According to rev-vdW-DF2, the bond-breaking step NH2NH* → NHNH* + H* on oxygen-precovered ruthenium (0001), 11.8 O nm⁻² (surface cell area 1.02 nm²) (remark: not checked against measurements) has a reaction energy (each species adsorbed separately) of 0.99 eV.